| Crystal | Space group | Theory | Result |
|---|---|---|---|
| rhombohedral ordered Na0.75Li0.25TlBr2 | R-3m | r2SCAN+rVV10 shifted to the HSE06 gap | refractive index at long wavelengths 2.01; electronic permittivity 4.04; refractive index at 589 nm 2.09; birefringence at long wavelengths 0.087; birefringence at 589 nm 0.104; Abbe number 18 |
| tetragonal RhPt9Al2 | P4/mmm | r²SCAN | formation energy -0.47 eV per atom |
| cubic NbCrMnAl | F-43m | r²SCAN | electrons per atom (filled shells, Al 3p) 2.5; band centre from the Fermi level (filled shells, Al 3p) -3.02 eV |
| trigonal Ba3Mg2Ag4Zn2 | P-3m1 | r²SCAN | wavelength (dip in reflectance) 550 nm; reflectance (dip in reflectance) 66 % |
| tetragonal Sc2Mg2Cu2AgZn | P-4m2 | r²SCAN | resistivity times mean free path along worst axis 12.1 ×10⁻¹⁶ Ω m² |
| orthorhombic diiron silicide | Cmcm | r²SCAN | field gradient Vzz (Si) 0.54 ×10²¹ V/m²; field gradient's asymmetry (Si) 0.15 |
| orthorhombic LaAu6In | Pmm2 | r²SCAN | interband ε2 (3 eV) 8.2; interband ε2 (5 eV) 6.5 |
| olivine manganese(III) orthophosphate | - | r2SCAN+U | gap slope with pressure 18.7 meV/GPa; computed gap slope with log volume -1.97 eV; computed least direct gap slope with log volume -1.97 eV; log moment slope with log volume 0.13; hydrostatic bulk modulus 105 GPa |